{"compound": "Sr2Rh4BiAs3", "space_group": "P-4m2", "method": "r2SCAN meta-GGA", "nearest neighbours (Rh–As) [Å]": 2.44, "nearest neighbours (Rh–Bi) [Å]": 2.65, "nearest neighbours (Sr–Rh) [Å]": 3.32}
{"compound": "Rb2LiMnH6", "space_group": "P-3m1", "method": "r2SCAN meta-GGA", "nearest neighbours (Mn–H) [Å]": 1.67, "nearest neighbours (Li–H) [Å]": 1.97, "nearest neighbours (Rb–H) [Å]": 2.98}
{"compound": "Fe2ScTiO6", "space_group": "R3", "method": "r²SCAN+U", "nearest neighbours (Ti–O) [Å]": 1.91, "nearest neighbours (Fe–O) [Å]": 2.00, "nearest neighbours (Sc–O) [Å]": 2.03}
{"compound": "SrCoRhSi2", "space_group": "I-4m2", "method": "r2SCAN meta-GGA", "nearest neighbours (Co–Si) [Å]": 2.32, "nearest neighbours (Rh–Si) [Å]": 2.32, "nearest neighbours (Sr–Si) [Å]": 3.22}
{"compound": "Dy4Si2O7S3", "space_group": "I41/amd", "method": "r2SCAN meta-GGA", "nearest neighbours (Si–O) [Å]": 1.62, "nearest neighbours (Dy–O) [Å]": 2.28, "nearest neighbours (Dy–S) [Å]": 2.76}
{"compound": "La2Pd3CuAs4", "space_group": "P-4m2", "method": "r2SCAN meta-GGA", "nearest neighbours (Pd–As) [Å]": 2.49, "nearest neighbours (Cu–As) [Å]": 2.56, "nearest neighbours (La–Pd) [Å]": 3.32}
{"compound": "Cs2KCrBr6", "space_group": "Fm-3m", "method": "r²SCAN+U+rVV10", "nearest neighbours (Cr–Br) [Å]": 2.51, "nearest neighbours (K–Br) [Å]": 3.05, "nearest neighbours (Cs–Br) [Å]": 3.95}
{"compound": "NaCaAlCl6", "space_group": "P312", "method": "r²SCAN+rVV10", "nearest neighbours (Al–Cl) [Å]": 2.34, "nearest neighbours (Ca–Cl) [Å]": 2.70, "nearest neighbours (Na–Cl) [Å]": 2.83}
{"compound": "Pd8Ge2Te", "space_group": "C2/m", "method": "r2SCAN meta-GGA", "nearest neighbours (Pd–Ge) [Å]": 2.45, "nearest neighbours (Pd–Te) [Å]": 2.70}
{"compound": "C13H11IN2O4S", "space_group": "P-1", "method": "r²SCAN+rVV10", "nearest neighbours (H–N) [Å]": 1.02, "nearest neighbours (C–H) [Å]": 1.08, "nearest neighbours (O–N) [Å]": 1.23, "nearest neighbours (C–C) [Å]": 1.38, "nearest neighbours (O–S) [Å]": 1.43, "nearest neighbours (C–I) [Å]": 2.10}
{"compound": "KLiTiS3", "space_group": "C2/c", "method": "r2SCAN meta-GGA", "nearest neighbours (Ti–S) [Å]": 2.21, "nearest neighbours (Li–S) [Å]": 2.46, "nearest neighbours (K–S) [Å]": 3.26}
{"compound": "ScHf2As3", "space_group": "C2/m", "method": "r2SCAN meta-GGA", "nearest neighbours (Hf–As) [Å]": 2.70, "nearest neighbours (Sc–As) [Å]": 2.72}
{"compound": "VPd6Bi", "space_group": "P4/mmm", "method": "r2SCAN meta-GGA", "nearest neighbours (Pd–Pd) [Å]": 2.73, "nearest neighbours (V–Pd) [Å]": 2.73, "nearest neighbours (Pd–Bi) [Å]": 2.82}
{"compound": "K5PaTe5", "space_group": "C2/m", "method": "r²SCAN+rVV10", "nearest neighbours (Pa–Te) [Å]": 2.97, "nearest neighbours (K–Te) [Å]": 3.31}
{"compound": "MnP4O12", "space_group": "C2/c", "method": "r²SCAN+U", "nearest neighbours (P–O) [Å]": 1.44, "nearest neighbours (Mn–O) [Å]": 1.84}
{"compound": "BiSc2OsO8", "space_group": "Cmmm", "method": "r2SCAN meta-GGA", "nearest neighbours (Os–O) [Å]": 1.89, "nearest neighbours (Sc–O) [Å]": 2.04, "nearest neighbours (Bi–O) [Å]": 2.12}